First-principles data

## Ni5Al3 (Cmmm), randomly placed Ni atoms on Al sites, 6.2 per 100 lattice sites, or 17% of the Al sites, begun with parallel moments
DFT (PBEsol) results
density: 7.29 g/cm³
volume change from the perfect crystal with as many sites (uncertain by 0.5 points or more): -1.4 %

## bare Co(0001) surface, surface Co atom (bonded to 9 Co, and to Ge of the adsorbate; level with the adsorbate-free surface's top heavy atom) beside the adsorbed product of the step GeH4 → GeH3* + H*, 1.19 nm⁻² coverage
PBEsol ΔSCF on r2SCAN+rVV10 geometries results
remark: its lab check passed, but had no case like this; its calibration, in a metal, may not carry over; the product may have lower forms; about the mean of a spin-split line
core-level Co 2p3/2 binding energy (from the Fermi level, calibrated to one measured line): 778.18 eV

## titanium monosilicide (Pnma), randomly distributed O interstitials, defect-to-lattice-site ratio 12.0:100
LDA on PBEsol geometries results
remark: a cell changed shape, which a film might not allow
density of states at the Fermi level: 0.42 states/(eV atom)

## Bi on Ru's site in amorphous Ru50Ta50, mean over sites
RPBE on r2SCAN geometries results
remark: the same calculation in r2SCAN missed its lab check; a learned potential made the glass; some hops differ from the host atom's; only 1 site gave a value; sites were chosen for an easy hop of the host's atom
activation energy of the vacancy hop relative to Ru's own (barrier difference less binding): -1.01 eV

## excess Ag atom in non-crystalline La2Si2O7, defect charge 0, energetically preferred site of each cell, arithmetic mean over cells
HSE06 on r2SCAN geometries results
remark: not checked against measurements; a learned potential made the glass; the glass settled further in some cells
solution energy (against a free Ag atom): 0.29 eV

## bare Pd(100), recoil ejection of Pd from the surface, kick along the outward normal to the Pd atom, which has 8 Pd-Pd bonds to the surface and is outermost, 1.21 nm² cell at 0 K
PBEsol on r2SCAN geometries results
remark: the same calculation in r2SCAN missed its lab check on differences between elements' cohesive energies
frozen-atom removal energy (to take neutral Pd far away with every atom frozen): 5.29 eV

## hexagonal gallium mononitride, molybdenum on the gallium site, charge +1, spin 1, about C3v symmetry, nucleus: Mo with 4 N at 1.97 to 2.02 Å, part of the defect and with the most spin
hybrid DFT (HSE06) results
remark: not checked against measurements
quadrupole coupling eQVzz/h of ⁹⁵Mo: -0.49 MHz
field-gradient asymmetry η: 0.00

## hafnium(IV) carbide (Fm-3m), solute Sc atoms, element-rich limits at μi = μi(pure element) or where a vacancy formation energy reaches zero, other compounds neglected
optB86b-vdW on r2SCAN geometries results
remark: the same calculation in r2SCAN missed its lab check; this route is in doubt
equilibrium activation energy of diffusion by Hf vacancies, from its most stable site (Hf-rich): 13.32 eV
equilibrium activation energy of diffusion by Hf vacancies, from its most stable site (C-rich): 11.90 eV

## reaction Cu(CF3C(O)CC(CF3)O)(hfac)* → Cu(hfac)* + CF3C(O)CC(CF3)O* on Al/Cu-terminated θ-CuAl2(101), hfac: hexafluoroacetylacetonate
harmonic transition-state theory on r2SCAN+rVV10//rev-vdW-DF2 results
remark: the same calculation in rev-vdW-DF2 missed its lab check on barriers; the surface itself rearranges
log10 of the forward rate constant in s⁻¹ (200 °C): 9.3
log10 of the forward rate constant in s⁻¹ (300 °C): 9.9
log10 of the forward rate constant in s⁻¹ (400 °C): 10.3

## amorphous Ga-Zn oxide (Ga:Zn = 1:5), O atom (bonded to 1 Ga and 3 Zn; to 1 Ga and 2 Zn without the defect; 2.94 Å from the defect) at an O vacancy (charge 0; the missing O was bonded to 1 Ga and 3 Zn; nearest metals Ga at 1.4 Å, Zn at 1.7 Å, Zn at 2.0 Å, Zn at 2.3 Å and Zn at 3.4 Å)
LAK on r2SCAN geometries results
remark: such values missed their lab check; a learned potential made the glass
quadrupole coupling C_Q of ¹⁷O: 3.55 MHz

## monoclinic hafnium(IV) oxide, complex formed by calcium on the hafnium site and nitrogen on the oxygen site, charge +1, spin 1, on the O site with 3 Hf at a mean 2.08 Å, about C1 symmetry, nucleus: O with 1 N at 1.26 Å, 2 Hf at 2.30 to 2.36 Å and 1 Ca at 2.43 Å, 1.26 Å from the atom with the most spin
hybrid DFT (HSE06) results
principal ¹⁷O hyperfine value (smallest in size): 20.6 MHz
principal ¹⁷O hyperfine value (middle in size): -28.1 MHz
principal ¹⁷O hyperfine value (largest in size): -54.3 MHz
core-polarization part of the isotropic ¹⁷O hyperfine coupling: 32.8 MHz

## amorphous indium zinc oxide with an atomic In:Zn ratio of 1:1, O atom (bonded to 2 In and 2 Zn; 3.58 Å from the defect) at interstitial H (charge -1; as H on metal; nearest metals Zn at 1.6 Å, In at 2.0 Å, Zn at 2.4 Å, Zn at 2.7 Å and Zn at 3.1 Å)
HSE06 on r2SCAN geometries results
remark: such values missed their lab check; a learned potential made the glass; usually not the lowest form at this charge; includes a lasting rearrangement of the glass; the sign means little, as η is near 1
quadrupole coupling C_Q of ¹⁷O: -2.82 MHz

## C1 N1 Ti2 (I41/amd), fluorine interstitial defect, most stable site, F takes a site of N and pushes that atom out, F next to 6 Ti and 2 C and 1 N, one N atom moved from its own site to a site of C, host C displaced off the lattice sites, F taken from F2 gas
PBEsol on rescaled r2SCAN geometries results
remark: not checked against measurements; the lowest interstitial has a host atom off its site, which may take a high barrier to reach; in the undisturbed crystal it would dissolve less, bind to vacancies much more strongly and perhaps move faster
solution energy (without zero-point energy): 0.87 eV
solution energy (with zero-point energy from r2SCAN): 0.90 eV

## amorphous gallium zinc oxide with an atomic Ga:Zn ratio of 1:2, Ga atom (bonded to 4 O; 2.99 Å from the defect) at an O vacancy (charge +2; the missing O was bonded to 3 Zn; nearest metals Zn at 1.8 Å, Zn at 1.9 Å, Ga at 3.0 Å, Ga at 3.1 Å and Ga at 3.2 Å)
HSE06 on r2SCAN geometries results
remark: such values missed their lab check; a learned potential made the glass; includes a lasting rearrangement of the glass
quadrupole coupling C_Q of ⁷¹Ga: 27.0 MHz

## C–O bond scission in adsorbed CO on NbSi2(10-12) (Si-terminated) with 13.7 extra Si atoms per nm², periodic surface cell of 1.53 square nanometres
r2SCAN+rVV10//rev-vdW-DF2 results
remark: the same calculation in rev-vdW-DF2 missed its lab check on clean surfaces' barriers; the layer has a lower arrangement that the search missed; the surface itself rearranges
reverse activation barrier from the separately adsorbed products: 2.37 eV
energy of the transition state relative to the gas-phase reactant: -0.52 eV
energy of the transition state less that on the clean surface, both relative to the gas: -0.20 eV

## HCOOH* → HCO* + OH* over Ru(0001) precovered with 1,3-cyclohexadiene at 1.9 nm⁻², 1.59 nm² cell, chd: 1,3-cyclohexadiene
rev-vdW-DF2 results
remark: this method missed its lab check on clean surfaces' barriers; the clean surface's cell may differ in width
energy of the transition state less that on the clean surface, both relative to the gas: 0.04 eV

## (0001) surface of β-Si3N4 covered with NH2 (6.0 nm⁻²) and NH (6.0 nm⁻²), reaction NH2* + H2O2 → OOH* + NH3 (surface group's replacement), computational cell spanning 1.50 nm^2
r2SCAN+rVV10 results
remark: not checked against measurements; a higher saddle may lie on the way; the saddle covers only part of the step
activation barrier (from the adsorbed state): 1.49 eV
transition-state energy (relative to the separated reactants): 0.77 eV
reverse barrier (from the adsorbed products): 1.53 eV

## amorphous indium gallium oxide with an atomic In:Ga ratio of 1:5, Ga atom (with a share of the trapped electrons; neighbours O at 1.87, 1.91 and 1.91 Å; nearest metal In at 2.63 Å; 4.28 Å from the defect) at interstitial H (charge -1; as a hydroxyl; nearest metals Ga at 2.4 Å, In at 2.6 Å, Ga at 2.6 Å, Ga at 2.9 Å and In at 3.2 Å)
LAK ΔSCF on r2SCAN geometries results
remark: not checked against measurements; a learned potential made the glass; metals trap two of the electrons, and in HSE06 such forms are almost never as stable as charge +1; includes a lasting rearrangement of the glass; without the cell's charged background, about 0.2 eV higher per unit of positive charge
core-level Ga 2p binding-energy shift (relative to its element's mean in the defect-free film): -0.55 eV

## 4-layer GaSe in the AbbA-BaaB-AbbA-BaaB stacking order, site letters run upward through the stack, cations lowercase and anions uppercase
r2SCAN+rVV10 results
remark: not checked against measurements
valence band maximum relative to the vacuum above (at 0.07 of the way from Γ to K): -5.504 eV
share of the valence band maximum on layer 1 from the bottom: 14 %
share of the valence band maximum on layer 2 from the bottom: 36 %
share of the valence band maximum on layer 3 from the bottom: 36 %
share of the valence band maximum on layer 4 from the bottom: 14 %
conduction band minimum relative to the vacuum above (at Γ): -3.779 eV

## zinc-blende indium monophosphide (F-43m), complex formed by a phosphorus antisite on the indium site and silicon on the indium site, charge +2, spin 1/2, about Cs symmetry, nucleus: P with 1 Si at 2.29 Å and 3 In at 2.62 Å, 3.78 Å from the atom with the most spin
DD-PBE0 on HSE06 geometries results
net spin on the atom (in its Voronoi cell): 0.034 electrons

## [Cu(C6H8N3O2)(H2O)]⁰(aq), trigonal planar, singlet, ligand bound by 1 amine N and 1 ring N, protonated at ring N; ligand, in any protonation state: L-histidinate
B3LYP-D4/C-PCM with 12 explicit outer waters results
mean bond length from Cu to the ligand's ring N: 2.031 Å
mean bond length from Cu to the ligand's amine N: 2.055 Å
mean bond length from Cu to water: 2.026 Å
number of hydrogen bonds donated to the outer waters: 3
number of hydrogen bonds accepted from the outer waters: 5

## intermediate of the gas-phase reaction Ru(cyclo[CHCHCHCHN])(EtCp) + Si(NH2)4 → Ru(cyclo[CHCHCHCHN])(NH2) + Si(NH2)3(cyclo[C(CH2CH3)CHCHCHCH]), singlet, with both the old and the new bonds; second reactant: a molecular model of an amino group; surface modeled: silicon nitride
ωB97M-V//ωB97X-D3(BJ) results
remark: not checked against measurements
enthalpy at 298 K relative to the separated reactants: 202.0 kJ/mol

## α-cristobalite SiO2(101) with 4.9 Q³ silanols/nm², C atom (in C6H20GeHfN3O3; bonded to 3 H and N; one of 6 alike) of the adsorbed product of the step Ge-O-H* + Hf(NMe2)4 → Ge-O-Hf(NMe2)3* + HNMe2 (earlier: GeCl4 binds at O-H and loses Cl as HCl, then H2O replaces the grafted group's Cl with OH, releasing HCl (three times)), 0.61 nm⁻² coverage
HSE06 ΔSCF on r2SCAN+rVV10 geometries results
remark: not checked against measurements; the product may have lower forms
core-level C 1s binding-energy shift (relative to C bonded to 3 H and N in gaseous Hf(NMe2)4, a mean over 8 such atoms): -0.31 eV

## cubic yttrium sesquioxide, aluminum on the yttrium site, charge +1, spin 1/2, on the Y site with 6 O at a mean 2.28 Å, about C1 symmetry, nucleus: Al with 4 O at 1.82 to 1.88 Å, part of the defect, 2.89 Å from the atom with the most spin
DD-PBE0 on HSE06 geometries results
quadrupole coupling eQVzz/h of ²⁷Al: 3.63 MHz
net spin on the atom (in its Voronoi cell): -0.006 electrons

## wolfram (Pm-3n), bound vacancy–carbon pair, lowest-energy W site, C coordinated by 6 W
RPBE on rescaled r2SCAN geometries results
remark: not checked against measurements
binding energy of interstitial C to the vacancy (positive if they attract, without zero-point energy): 1.70 eV
binding energy of interstitial C to the vacancy (positive if they attract, with zero-point energy from r2SCAN): 1.73 eV

## Si vacancy with added 4 H near the interface of amorphous SiO2 on amorphous InGaZnO4, depth in a-SiO2 = 1.8 Å, relative to interface 1
DFT (r2SCAN) results
remark: one site in one model; this method missed its lab check
O-H bond length (charge state 0): 1.028 Å
harmonic O-H stretch wavenumber (charge state 0): 2540 cm-1
anharmonic O-H stretch wavenumber (charge state 0): 1975 cm-1
harmonic O-D stretch wavenumber (charge state 0): 1849 cm-1
anharmonic O-D stretch wavenumber (charge state 0): 1549 cm-1

## amorphous indium gallium zinc oxide with an atomic ratio of In:Ga:Zn = 1:4:1, Ga atom (neighbours O at 1.84, 1.86 and 1.89 Å; H at 1.59 Å; nearest metal Ga at 3.06 Å; 1.59 Å from the defect) at an O vacancy holding one H (charge -1; as H on metal; the missing O was bonded to 1 In and 3 Ga; nearest metals Ga at 1.8 Å, Ga at 2.0 Å, In at 2.5 Å, Ga at 2.5 Å and Ga at 3.1 Å)
DFT (r2SCAN) results
remark: not checked against measurements; a learned potential made the glass; metals trap two of the electrons, and in HSE06 such forms are almost never as stable as charge +1; without the cell's charged background, about 0.2 eV higher per unit of positive charge; with the core hole its sign may differ
initial-state Ga 1s binding-energy shift (relative to its element's mean in the defect-free film): 0.10 eV
initial-state Ga 1s binding-energy shift (relative to the same atom without the defect): -0.27 eV

## amorphous indium gallium zinc oxide with an atomic ratio of In:Ga:Zn = 1:1:2, O atom (bonded to 1 Ga and 3 Zn; 2.60 Å from the defect) at an O vacancy holding one H (charge -1; as H on metal; the missing O was bonded to 2 Ga and 1 Zn; nearest metals Ga at 1.5 Å, Ga at 1.7 Å, Zn at 2.1 Å, Zn at 3.2 Å and Zn at 3.4 Å)
DFT (r2SCAN) results
remark: such values missed their lab check; a learned potential made the glass; metals trap two of the electrons, and in HSE06 such forms are almost never as stable as charge +1
quadrupole coupling C_Q of ¹⁷O: 3.01 MHz
field-gradient asymmetry η: 0.39

## bare TiN(100), band of the antisymmetric deformation of CH3 bonded to Si (6 modes per cell) at the reacting site after the step SiMe3Cl → SiMe3* + Cl*, 1.2 nm² cell
DFT (PBEsol) results
remark: such values missed their lab check in r2SCAN+rVV10; the product may have lower forms
harmonic wavenumber (intensity-weighted mean): 1370 cm-1

## wurtzite AlN with 16.7% Ca and 16.7% Hf on the cation sublattice, (0001) film with εxx = εyy = -3% in the film plane, one Al32Ca8Hf8N48 SQS supercell, all dipoles reversed together via the layered hexagonal structure
HSE06 on r2SCAN+rVV10 geometries results
remark: not checked against measurements; the saddle didn't fully converge
switching barrier: 461.7 meV per formula unit

## NbCl5 adsorbate on a clean CoSi2(111) substrate ending in a Si/Co/Si trilayer, coverage 0.91 per nm², reacted: split into NbCl3 (on Co and Si) and 2 × Cl (on Si), 2 Nb-Cl bonds opened
vdW-DF2 results
remark: not checked against measurements; other products may be lower
reactive adsorption energy from the gas (negative if exothermic): -1.17 eV

## Mo(PhEt)2 adsorbed on Mo(321) precovered with 5.4 CO per nm², 1.67 nm² cell, PhEt: ethylbenzene
rev-vdW-DF2 results
remark: this method missed its lab check on clean surfaces; an adsorbate's ring lies on the surface, and has nearly left its metal
adsorption energy (negative if bound): -4.19 eV
change in adsorption energy from the clean surface (positive if weaker): 1.56 eV